Calculated properties

crystal  space group  system  functional  calculated min. direct gap [eV]
Sc<sub>2</sub>Se<sub>2</sub>Te  -  atomically thin sheet, +3.6% in-plane biaxial strain  PBE+SOC  1.253
Cd<sub>3</sub>Sc<sub>2</sub>SiO<sub>8</sub>  No. 8  -  r2SCAN  1.702